the aqueous conversion of [Cu(C3H2O4)(H2O)2]⁻ (T-shaped, singlet, ligand bound by 1 carboxyl O) to [Cu(C3H2O4)(H2O)]⁻ (T-shaped, singlet, ligand bound by 2 carboxyl O), balanced by liquid water; ligand, in any protonation state: malonate | r2SCAN-D4/SMD//B3LYP-D4 with no outer waters (remark: not checked against measurements) | standard-state Gibbs free energy change (25 °C): -9.0 kJ/mol
aqueous conversion of [Fe(C2H6O7P2)(H2O)4] (octahedral, quintet, ligand bound by 2 phosphoryl O, protonated at alcohol O and phosphoryl O ×2) to [Fe(C2H6O7P2)(H2O)5] (octahedral, quintet, ligand bound by 1 phosphoryl O, protonated at alcohol O and phosphoryl O ×2), balanced by liquid water; ligand, in any protonation state: 1-hydroxyethane-1,1-diphosphonate | ωB97M-V/SMD//B3LYP-D4 with no outer waters (remark: not checked against measurements) | standard-state Gibbs free energy change (25 °C): 21.4 kJ/mol
aqueous conversion of [Ta(C6H6O7)(OH)3(H2O)] (distorted octahedral, singlet, ligand bound by 1 alcohol O and 1 carboxyl O, protonated at carboxyl O ×2) to [Ta(C6H5O7)(OH)2(H2O)] (octahedral, singlet, ligand bound by 1 alcohol O and 2 carboxyl O, protonated at carboxyl O), balanced by liquid water; ligand, in any protonation state: citrate | r2SCAN-D4/SMD//B3LYP-D4 with no outer waters (remark: not checked against measurements) | standard-state Gibbs free energy change (25 °C): 20.1 kJ/mol
aqueous conversion of [Ge(C6H5O7)(OH)2(H2O)]⁻ (octahedral, singlet, ligand bound by 1 alcohol O and 2 carboxyl O, protonated at carboxyl O) to [Ge(C6H5O7)(OH)2]⁻ (square pyramidal, singlet, ligand bound by 1 alcohol O and 2 carboxyl O, protonated at carboxyl O), balanced by liquid water; ligand, in any protonation state: citrate | r2SCAN-D4/SMD//B3LYP-D4 with no outer waters (remark: not checked against measurements) | standard-state Gibbs free energy change (25 °C): 12.6 kJ/mol
the aqueous conversion of [NbO(C6H5O2)(OH)2(H2O)] (distorted octahedral, singlet, ligand bound by 1 phenolic O and 1 phenolic OH, protonated at coordinated phenolic O) to [Nb(C6H4O2)(OH)3(H2O)] (octahedral, singlet, ligand bound by 2 phenolic O), balanced by liquid water; ligand, in any protonation state: catecholate | ωB97M-V/SMD//B3LYP-D4 with no outer waters (remark: not checked against measurements) | standard-state Gibbs free energy change (25 °C): -7.1 kJ/mol
the aqueous conversion of [Hg(NH3)2(H2O)3]²⁺ (trigonal bipyramidal, singlet) to [Hg(NH3)2(H2O)2]²⁺ (seesaw, singlet), balanced by liquid water | r2SCAN-D4/SMD//B3LYP-D4 with no outer waters (remark: not checked against measurements) | standard-state Gibbs free energy change (25 °C): -5.0 kJ/mol
aqueous conversion of [Co(SO4)(H2O)5] (octahedral, quartet, ligand bound by 1 sulfuryl O) to [Co(SO4)(H2O)4] (octahedral, quartet, ligand bound by 2 sulfuryl O), balanced by liquid water; ligand, in any protonation state: sulfate | PBE0-D3(BJ)/SMD//B3LYP-D4 with no outer waters (remark: not checked against measurements) | standard-state Gibbs free energy change (25 °C): 9.9 kJ/mol
the aqueous conversion of [Hg(C2H3N3)(H2O)5]²⁺ (octahedral, singlet, ligand bound by 1 ring N, protonated at ring N) to [Hg(C2H3N3)(H2O)4]²⁺ (trigonal bipyramidal, singlet, ligand bound by 1 ring N, protonated at ring N), balanced by liquid water; ligand, in any protonation state: 1,2,4-triazole | LC-ωPBE-D3(BJ)/SMD//B3LYP-D4 with no outer waters (remark: not checked against measurements) | standard-state Gibbs free energy change (25 °C): -5.4 kJ/mol
aqueous conversion of [Sn(C3H4N2)(H2O)3]²⁺ (distorted seesaw, singlet, ligand bound by 1 ring N, protonated at ring N) to [Sn(C3H4N2)(H2O)5]²⁺ (pentagonal pyramidal, singlet, ligand bound by 1 ring N, protonated at ring N), balanced by liquid water; ligand, in any protonation state: imidazole | ωB97M-V/SMD//B3LYP-D4 with no outer waters (remark: not checked against measurements) | standard-state Gibbs free energy change (25 °C): 15.8 kJ/mol
aqueous conversion of [TiF2(H2O)4]²⁺ (octahedral, singlet) to [TiF2(H2O)5]²⁺ (pentagonal bipyramidal, singlet), stoichiometry completed with H₂O(l) | r2SCAN-D4/SMD//B3LYP-D4 with no outer waters (remark: not checked against measurements) | standard-state Gibbs free energy change (25 °C): 18.0 kJ/mol
aqueous conversion of [MoO2(C2H3O3)(OH)(H2O)] (distorted octahedral, singlet, ligand bound by 1 alcohol OH and 1 carboxyl O, protonated at coordinated alcohol O) to [MoO2(C2H2O3)(H2O)2] (octahedral, singlet, ligand bound by 1 alcohol O and 1 carboxyl O), balanced by liquid water; ligand, in any protonation state: glycolate | r2SCAN-D4/SMD//B3LYP-D4 with no outer waters (remark: not checked against measurements) | standard-state Gibbs free energy change (25 °C): 4.9 kJ/mol
the aqueous conversion of [La(NO3)(H2O)7]²⁺ (square antiprismatic, singlet, ligand bound by 1 O) to [La(NO3)(H2O)7]²⁺ (capped square antiprismatic, singlet, ligand bound by 2 O), ligand, in any protonation state: nitrate | r2SCAN-D4/SMD//B3LYP-D4 with no outer waters (remark: not checked against measurements) | standard-state Gibbs free energy change (25 °C): -10.4 kJ/mol
the aqueous conversion of [Cu(C4H13N3)(H2O)2]²⁺ (square pyramidal, doublet, ligand bound by 3 amine N) to [Cu(C4H13N3)(H2O)3]²⁺ (octahedral, doublet, ligand bound by 3 amine N), balanced by liquid water; ligand, in any protonation state: diethylenetriamine | ωB97M-V/SMD//B3LYP-D4 with no outer waters (remark: not checked against measurements) | standard-state Gibbs free energy change (25 °C): 4.7 kJ/mol
aqueous conversion of [Zn(SO3)(H2O)5] (octahedral, singlet, ligand bound by 1 O) to [Zn(SO3)(H2O)4] (octahedral, singlet, ligand bound by 2 O), balanced by liquid water; ligand, in any protonation state: sulfite | PBE0-D3(BJ)/SMD//B3LYP-D4 with no outer waters (remark: not checked against measurements) | standard-state Gibbs free energy change (25 °C): 2.6 kJ/mol
aqueous conversion of [NbO(C2H4NO2)(OH)2(H2O)] (distorted octahedral, singlet, ligand bound by 1 amine N and 1 carboxyl O) to [NbO(C2H5NO2)(OH)3(H2O)] (octahedral, singlet, ligand bound by 1 carboxyl O, protonated at amine N), balanced by liquid water; ligand, in any protonation state: glycinate | PBE0-D3(BJ)/SMD//B3LYP-D4 with no outer waters (remark: not checked against measurements) | standard-state Gibbs free energy change (25 °C): 22.8 kJ/mol
aqueous conversion of [Ge(C6H5O7)(OH)2(H2O)]⁻ (octahedral, singlet, ligand bound by 1 alcohol O and 2 carboxyl O, protonated at carboxyl O) to [Ge(C6H6O7)(OH)3]⁻ (trigonal bipyramidal, singlet, ligand bound by 1 alcohol O and 1 carboxyl O, protonated at carboxyl O ×2), balanced by liquid water; ligand, in any protonation state: citrate | PBE0-D3(BJ)/SMD//B3LYP-D4 with no outer waters (remark: not checked against measurements) | standard-state Gibbs free energy change (25 °C): 5.2 kJ/mol
formation of trigonal-bipyramidal [Sn(OH)5]⁻(aq) from octahedral [Sn(OH)5(H2O)]⁻(aq) (both singlets), stoichiometry completed with H₂O(l) | PBE0-D3(BJ)/SMD//B3LYP-D4 with no outer waters (remark: not checked against measurements) | standard-state Gibbs free energy change (25 °C): -7.2 kJ/mol
aqueous conversion of [Ni(C2H6NO)(H2O)4]⁺ (octahedral, triplet, ligand bound by 1 alcohol O and 1 amine N) to [Ni(C2H7NO)(OH)(H2O)4]⁺ (octahedral, triplet, ligand bound by 1 amine N, protonated at alcohol O), balanced by liquid water; ligand, in any protonation state: ethanolamine | PBE0-D3(BJ)/SMD//B3LYP-D4 with no outer waters (remark: not checked against measurements) | standard-state Gibbs free energy change (25 °C): 1.2 kJ/mol
the aqueous conversion of [SiO2F2]²⁻ (tetrahedral, singlet) to [SiOF2(OH)2]²⁻ (trigonal bipyramidal, singlet), balanced by liquid water | LC-ωPBE-D3(BJ)/SMD//B3LYP-D4 with no outer waters (remark: not checked against measurements) | standard-state Gibbs free energy change (25 °C): 13.1 kJ/mol
aqueous conversion of [Zn(HO2)(OH)(H2O)3] (distorted trigonal bipyramidal, singlet, ligand bound by 1 O, protonated at O) to [Zn(H2O2)(OH)2(H2O)] (tetrahedral, singlet, ligand bound by 1 OH, protonated at O and coordinated O), balanced by liquid water; ligand, in any protonation state: peroxide | r2SCAN-D4/SMD//B3LYP-D4 with no outer waters (remark: not checked against measurements) | standard-state Gibbs free energy change (25 °C): 5.8 kJ/mol
the aqueous conversion of [Fe(C7H6N2)(OH)(H2O)4]²⁺ (octahedral, sextet, ligand bound by 1 ring N, protonated at ring N) to [Fe(C7H6N2)(OH)(H2O)3]²⁺ (trigonal bipyramidal, sextet, ligand bound by 1 ring N, protonated at ring N), balanced by liquid water; ligand, in any protonation state: benzimidazole | ωB97M-V/SMD//B3LYP-D4 with no outer waters (remark: not checked against measurements) | standard-state Gibbs free energy change (25 °C): 21.0 kJ/mol
aqueous conversion of [VO(H2O2)(O2)(H2O)3]⁺ (distorted pentagonal bipyramidal, singlet, ligand bound by 2 O and 1 OH, protonated at O and coordinated O) to [VO(H2O2)(O2)(H2O)2]⁺ (pentagonal pyramidal, singlet, ligand bound by 2 O and 1 OH, protonated at O and coordinated O), balanced by liquid water; ligand, in any protonation state: peroxide | PBE0-D3(BJ)/SMD//B3LYP-D4 with no outer waters (remark: not checked against measurements) | standard-state Gibbs free energy change (25 °C): 6.0 kJ/mol
aqueous conversion of [Ga(NH3)3(OH)(H2O)2]²⁺ (octahedral, singlet) to [Ga(NH3)3(OH)]²⁺ (tetrahedral, singlet), stoichiometry completed with H₂O(l) | PBE0-D3(BJ)/SMD//B3LYP-D4 with no outer waters (remark: not checked against measurements) | standard-state Gibbs free energy change (25 °C): -10.1 kJ/mol
aqueous conversion of [Fe(C2H8N2)(H2O)4]²⁺ (octahedral, quintet, ligand bound by 2 amine N) to [Fe(C2H8N2)(H2O)5]²⁺ (octahedral, quintet, ligand bound by 1 amine N), balanced by liquid water; ligand, in any protonation state: ethylenediamine | ωB97M-V/SMD//B3LYP-D4 with no outer waters (remark: not checked against measurements) | standard-state Gibbs free energy change (25 °C): 36.5 kJ/mol